We ran TASK on a Si(001) substrate with a HfO2 overlayer (interface 1, the upper (001) face of Si against HfO2) (remark: one small model of the interface; the same calculation in HSE06 missed its lab check) and found that its valence band offset (VBM of Si less that of amorphous HfO2) is 1.90 eV and its conduction band offset (CBM of amorphous HfO2 less that of Si) is 2.41 eV.
We ran DD-RSH-CAM on the Mo interstitial in wurtzite indium nitride (remark: an unsure finite-size correction; a lower state may be missing; the guest may have taken a host atom's site; less sure for a partly filled d or f shell; a charge may not be stable; this method missed its lab check) and found that its transition level above valence band (+6/+5) is 0.16 eV and its transition level below conduction band (+6/+5) is 0.52 eV.
We ran r²SCAN+rVV10 on the reaction Si-O + NH3 → Si-NH2 + H-O of one molecule with one Si-O bond in phosphosilicate glass (P/Si molar ratio 0.125, simulated as Si32P4O74) (one representative site, d(Si–O) = 1.62 Å, ∠Si–O–Si = 131°, attacked Si bound to 4 O, leaving O to 2 Si) (remark: not checked against measurements; the glass is a bond-switching model) and found that its energy of the molecule beside the bond before it reacts (relative to the free gas and the empty glass) is -0.29 eV.
When one Mo atom on free-standing monolayer 1H-MoS2 with two S vacancies, one in each face and as close as they can be (where it lands, in a periodic sheet of 79 atoms) is calculated with HSE06+rVV10 on r²SCAN+rVV10 geometries, the highest filled level relative to the vacuum (on the atom's side) is -5.83 eV and the lowest empty level relative to the vacuum (on the atom's side) is -4.33 eV.
When the B⁺ + S + 2e⁻ channel of gas-phase BS electron ionization is calculated with r²SCAN-D4//ωB97X-D3(BJ) (remark: not checked against measurements), the thermochemical threshold energy at 0 K is 14.87 eV.
We ran HSE06 ΔSCF on r²SCAN+rVV10 geometries on an In atom (bonded to 6 N) of gaseous tris(N,N'-diisopropylformamidinato)indium (In(iPr-fmd)3) (free molecule) (remark: its lab check passed, but lacked some of these elements) and found that its core-level In 3d5/2 binding-energy shift (relative to In bonded to 3 C in gaseous InMe3) is -1.26 eV.
When H2O/a-HfO2 (6.7 F nm⁻²) (coverage 0.84 × 10¹⁴ cm⁻², molecular state) is calculated with RPBE-D3//r²SCAN+rVV10 (remark: not checked against measurements; one small patch, and a learned potential made the glass; the surface is metastable, as it has a lower form; a bond of the surface opens), the adsorption energy (negative if bound) is -1.08 eV.
When MoCl3 adsorbed on Mo(111) is calculated with r²SCAN+rVV10//rev-vdW-DF2 (remark: the same calculation in rev-vdW-DF2 missed its lab check; some starts fell apart, so it may be short-lived), the adsorption energy (negative if bound) is -7.29 eV and the formation energy (against Mo(s), HCl(g) and H2(g)) is -6.60 eV.
When one Ne atom in a-SiO2 (at the bottleneck of one simulation cell, within a ring of 9 Si and 9 O, centered 2.62 Å from the nearest atom of the unperturbed glass, shortest contact Ne···O 2.69 Å) is calculated with PBE0-D3(BJ) on r²SCAN+rVV10 geometries (remark: not checked against measurements; a learned potential made the glass), the barrier to permeation (highest point of the easiest path through the glass, relative to the free gas) is 0.02 eV and the barrier to diffusion (highest point of the easiest path through the glass, relative to the lowest site) is 0.08 eV.
When the electron-attachment-induced cleavage of vapor-phase BrNO into neutral NBr and the atomic oxygen anion is calculated with PBE0-D3(BJ)//ωB97X-D3(BJ) (remark: not checked against measurements), the thermochemical threshold energy at 0 K is 4.02 eV.
When one impact of a neutral 14.3 eV Xe atom on bare Pt(111) (incident at 45° from the normal, on a line that passes 1.53 Å from Pt at the top and 1.54 Å from Pt at the top, slab at 0 K, depths below the host's highest atom, negative above it) is calculated with r²SCAN molecular dynamics (remark: one trajectory, not a mean), the depth of the projectile (at 1.3 fs) is -4.37 Å, the depth of the projectile (at 16.5 fs) is -3.87 Å, the depth of the projectile (at 30.6 fs) is -3.41 Å, the depth of the projectile (at 44.8 fs) is -2.95 Å, the depth of the projectile (at 59 fs) is -2.49 Å and the depth of the projectile (at 73.6 fs) is -2.05 Å.
We ran ωB97M-V//ωB97X-D3(BJ) on gas-phase fragmentation of the GeH2I⁻ anion to I⁻ and neutral GeH2 (remark: not checked against measurements) and found that its dissociation energy at 0 K is 1.32 eV.
When the etch step (*Si)(*SiH)2SiH + CF3(g) → (*Si)(*SiH)2Si• + CHF3(g) (CF3• taking H) on (110)-oriented silicon in which every top surface atom carries one H atom (supercell cross-section 1.25 nm²) is calculated with HSE06-D3(BJ)//r²SCAN+rVV10 (remark: not checked against measurements), the adsorption energy before reaction (negative if bound) is -0.14 eV, the reaction energy (from the separated reactants to the separated products) is -1.26 eV, the reaction energy (from the separated reactants to the adsorbed products, before desorption) is -1.42 eV and the desorption energy of the gaseous product is 0.16 eV.
We ran rev-vdW-DF2 on CH2ICHO/Ru(0001) (remark: this method missed its lab check on binding energies; some starts fell apart, so it may be short-lived) and found that its harmonic free energy of adsorption at 10 Pa (200 °C) is -0.74 eV, its harmonic free energy of adsorption at 10 Pa (300 °C) is -0.45 eV and its harmonic free energy of adsorption at 10 Pa (400 °C) is -0.17 eV.
We ran scalar-relativistic CCSD(T) on an isolated pair of neutral I and Ba atoms (lowest electronic state found, classical scattering by the repulsive part of the potential, by centre-of-mass energy) (remark: not checked against measurements) and found that its momentum-transfer cross section (at 100 eV) is 6.88 Å² and its momentum-transfer cross section (at 300 eV) is 4.14 Å².
When gaseous OtBu (name: tert-butoxyl radical) is calculated with ωB97X-D3(BJ), the zero-point energy is 3.354 eV.
We ran transition-state theory on r²SCAN+rVV10 on one He atom in a-Ta2O5 (at the bottleneck of one simulation cell, within a ring of 5 Ta and 5 O, centered 1.88 Å from the nearest atom of the unperturbed glass, shortest contact He···O 2.15 Å) (remark: not checked against measurements; a learned potential made the glass; uncertain by an order of magnitude or more; a real film may be far more permeable) and found that its log10 of the permeability in mol/(m s Pa) (that cell's, dilute gas, 25 °C) is -26.2, its log10 of the permeability in mol/(m s Pa) (that cell's, dilute gas, 200 °C) is -21.3 and its log10 of the permeability in mol/(m s Pa) (that cell's, dilute gas, 400 °C) is -18.9.
We ran transition-state theory on r²SCAN+rVV10 on tetrakis(dimethylamido)hafnium adsorbed on a full inhibitor layer of butanal (bound by butanal → C4H7O* + ½ H2; 4.0 per nm²), less one molecule per cell, on clean W(110) (simulation cell cross-section 1.48 nm²) (remark: not checked against measurements; with estimated vibrations) and found that its Arrhenius activation energy of molecular desorption (250 °C) is 1.07 eV, its log10 of the prefactor of molecular desorption in s⁻¹ (250 °C) is 19.1, its log10 of the rate constant of molecular desorption in s⁻¹ (150 °C) is 6.4, its log10 of the rate constant of molecular desorption in s⁻¹ (250 °C) is 8.8 and its log10 of the rate constant of molecular desorption in s⁻¹ (350 °C) is 10.5.
We ran r²SCAN+SOC + Boltzmann transport with a constant mean free path on BiPdSe in P213 (r2SCAN structure) (remark: not checked against measurements) and found that its transverse orbital magnetoresistance Δρ/ρ (averaged over three axes, with field times mean free path at 100 T nm) is 1.9 %, its transverse orbital magnetoresistance Δρ/ρ (averaged over three axes, with field times mean free path at 1000 T nm) is 69 %, its longitudinal orbital magnetoresistance Δρ/ρ (averaged over three axes, with field times mean free path at 100 T nm) is 0.98 % and its longitudinal orbital magnetoresistance Δρ/ρ (averaged over three axes, with field times mean free path at 1000 T nm) is 22 %.
When CrB-type SrGe in Cmcm (r2SCAN structure, axes c < a < b) is calculated with HSE06, the ballistic conductance per area (across the (001) plane) is 0.225 ×10¹⁵ S/m², the ballistic conductance per area (across the (100) plane) is 0.161 ×10¹⁵ S/m², the ballistic conductance per area (across the (010) plane) is 0.0950 ×10¹⁵ S/m², the ballistic conductance per area (across the (110) plane) is 0.158 ×10¹⁵ S/m², the ballistic conductance per area (across the (101) plane) is 0.207 ×10¹⁵ S/m² and the ballistic conductance per area (across the (011) plane) is 0.214 ×10¹⁵ S/m².
We ran TASK on H_i near the SiO2/Si-strained Si0.75Ge0.25(001) interface (amorphous SiO2 layer, 1.9 Å away from interface 2, bonded to 1 oxygen when the charge is +1 and to 1 silicon when it is -1) (remark: one site in one model; shallow levels aren't counted; a lower state of another sort isn't counted; its depth differs with its charge) and found that its stable charge with the Fermi level at the VBM of Si0.75Ge0.25 is 1 e and its stable charge with the Fermi level at the CBM of Si0.75Ge0.25 is -1 e.
We ran B3LYP-D4/C-PCM with no outer waters on [Ru(C2H3N3)(H2O)5]³⁺(aq) (octahedral, doublet, ligand bound by 1 ring N, protonated at ring N; ligand, in any protonation state: 1,2,4-triazole) and found that its bond length from Ru to the ligand's ring N is 2.029 Å, its shortest bond length from Ru to water is 2.033 Å and its longest bond length from Ru to water is 2.119 Å.
When an O atom (bonded to 2 In and 2 Zn; 3.10 Å from the defect) at interstitial H (charge -1; as a hydroxyl; nearest metals Zn at 2.4 Å, Zn at 2.5 Å, In at 2.6 Å, In at 2.6 Å and In at 2.8 Å) in amorphous indium-zinc oxide (1:2 In:Zn) is calculated with r2SCAN (remark: not checked against measurements; a learned potential made the glass; it may ionize in a larger cell; metals trap two of the electrons, and in HSE06 such forms are almost never as stable as charge +1; includes a lasting rearrangement of the glass; without the cell's charged background, about 0.2 eV higher per unit of positive charge; with the core hole its sign may differ), the initial-state O 1s binding-energy shift (relative to its element's mean in the defect-free film) is -0.34 eV and the initial-state O 1s binding-energy shift (relative to the same atom without the defect) is -0.06 eV.
When the reaction O-H* + MoCl5 → O-MoCl4* + HCl at a full inhibitor layer of butyl(dimethylamino)dimethylsilane (bound by SiMe2(nBu)(NMe2) + H* → SiC6H15* + C2H7N; 2.7 per nm²) on a-Al2O3 (7.2 OH/nm²) (1.11 nm² periodic slab, gas held at 10 Pa) is calculated with transition-state theory on HSE06-D3(BJ)//r²SCAN+rVV10 (remark: not checked against measurements; a higher saddle may lie on the way; from a constrained structure, not a true saddle; one patch of a glass that a learned potential made; the slab has a lower form; with estimated vibrations), the log10 of the net rate per site in s⁻¹, ignoring competing reactions (250 °C) is -27.1, the log10 of the net rate per site in s⁻¹, ignoring competing reactions (400 °C) is -21.6 and the log10 of the net rate per site in s⁻¹, ignoring competing reactions (550 °C) is -18.1.